Calculated properties

[DFT (r2SCAN)] In3Pd12Co (P4/mmm): mean Bader charge (Co) = 0.57 e, mean Bader charge (Pd) = -0.26 e, mean Bader charge (In) = 0.85 e
[r2SCAN+U shifted to the HSE06 gap] CsCeNb2O7 (P4/mmm): theoretical onset above band gap = 0.23 eV, onset of direct absorption at 10 per μm = 5.51 eV, direct absorption at 589 nm = 0.45 per μm, efficiency of an ideal solar cell 0.5 μm thick by direct absorption = 14.0 %